DFT results

We ran HSE06+D3 on GeI4 in C2/c and found that its average I-site bond length (first coordination sphere) is 2.511 Å.

We ran HSE06+D3 on monoclinic C6H3I3 in C2/c and found that its average I-site bond length (first coordination sphere) is 2.081 Å.